DFT results

bixbyite yttrium oxide, oxygen-site fluorine, in the q = -1 charge state by r2SCAN (remark: such values missed their lab check, which had only other elements) => initial-state Y 3d core-level shift (CLS) in binding energy vs. pristine bulk, mean over 2 atoms 1.9 Å from the defect centre -0.10 eV, initial-state Y 3d core-level shift ΔE$_{B}$ with respect to the perfect crystal for the atom at 3.1 Å from the defect centre -0.25 eV, initial-state Y 3d core-level shift ΔE$_{B}$ with respect to the perfect crystal for the atom at 3.2 Å from the defect centre -0.10 eV, initial-state ΔE$_{B}$(Y 3d), defective minus perfect crystal, for a single atom 3.3 Å from the defect centre (lower signed value of 2 site types there) -0.39 eV, initial-state Y 3d core-level binding energy shift relative to the pristine crystal for an atom 3.3 Å from the defect center (higher value of 2 inequivalent site types at that distance) -0.09 eV, initial-state Y 3d core-level shift ΔE$_{B}$ with respect to the perfect crystal for the atom at 4.1 Å from the defect centre -0.34 eV